Computed values

CsAgCl₂ (No. 123) was studied in PBE+D3(BJ) (remark: doubtful: it includes the strain energy of another functional's geometry), where its energy of mixing from CsCl and AgCl in the Fm-3m structure equals 264.7 meV/atom.